Simulation summary

Calculations on carbon in the (001) face of silicon at +2.4 percent strain with the antimony chemical potential set to Δμ = −0.42 eV with r2SCAN yield a surface energy of 0.708 J/m², a clearing potential of -1.13 eV, a mean surface stress of 0.0752 N/m and a distance to a phase boundary of 0.68 eV.

With r2SCAN, we obtain for Ge in Si(001) at +3% strain under Bi at Δμ = −0.3 eV a surface energy of 0.724 J/m², a distance to a phase boundary of 0.58 eV and a segregation energy of -0.0976 eV.